First-principles data

1. InAl4PSb4(100) surface [I-4, #82], 14.4-Å-thick slab: DFT-r2SCAN mean NN distance 2.575 Å, geometric slab thickness excluding atomic radii 13.76 Å, shortest interatomic distance 2.386 Å
2. WPd2Au2 [Cm, #8]: DFT-r2SCAN average DOS within approximately ±0.4 eV of the Fermi level 0.562 states/eV per atom, WPd4–WAu4 mixing energy (I4/m endmembers as reference) -106.5 meV per atom
3. SrZnGa [Imm2, #44], neutral Sr vacancy (16-fold site), 24-atom cell, μi = μi(pure element): DFT-r2SCAN formation energy 2.30 eV
4. Ti6RuCu5(010) surface [Cmm2, #35], 6.5-Å-thick slab: r2SCAN+rVV10 average DOS within approximately ±0.2 eV of the Fermi level 0.726 states/eV per atom
5. Hf2Mo3Ge4(010) surface [P2_1/c, #14], 10.2-Å-thick slab: DFT-r2SCAN average DOS within approximately ±0.2 eV of the Fermi level 0.505 states/eV per atom
6. InGa2Te2Se [Cm]: rev-vdW-DF2 hole conductivity effective mass (directional harmonic mean) 0.392 m_e
7. SiO2 [P1, #1], Nb substitutional on Si (site 2 of 4), doped with 25% niobium: GW (G₀W₀@r2SCAN) computed gap between the highest occupied and lowest unoccupied levels 4.098 eV
8. CeNi2As2 [P4/nmm], (100) surface, 6.3 Å film: DFT-PBEsol specific surface energy 1.23 J/m2
9. Cs2KI3, (11-20) film, about 10 Å thick ({110} on the underlying cubic axes): DFT-r2SCAN computed bandgap energy 4.18 eV
10. Cu2HgSiS2Se2 [Fmm2], In substituting for Si, 1 in 4: DFT-HSE06 (remark: doubtful: it includes the strain energy of another functional's geometry) substitution energy E_sub 0.99 eV
11. CsKLi2TiSe4 [P2, #3]: DFT-r2SCAN mean atomic volume 29.5 Å³ per atom
12. SrAg2SnS3Se [P1, #1], vanadium substitutional on Sn, sublattice concentration 1/4: DFT-HSE06 substitution energy E_sub -1.18 eV
13. ScGa [Cmcm], (100) surface, 11.9 Å film: DFT-PBEsol average DOS within approximately ±0.2 eV of the Fermi level 0.968 states/eV per atom
14. LuScO3 [P6_3/mmc, #194], La substitutional on Sc, sublattice concentration 1/6: vdW-DF-C09 (remark: doubtful: it includes the strain energy of another functional's geometry) substitution energy E_sub 1.85 eV
15. TaNb4VN6 [R3, #146], Ti substitutional on vanadium, sublattice concentration 1/4: MACE-MPA-0 (machine-learned potential) substitution energy E_sub -2.14 eV
16. K4PtP2 [R-3m, #166], Sr substitutional on K (6-fold site), sublattice concentration 1/16: PET-OMat-S (machine-learned potential) substitution energy E_sub -1.12 eV